HSE06 predicts that Mg3Ge2Te6 (P-31c) has a total magnetic moment per atom of 0.00 μB/atom.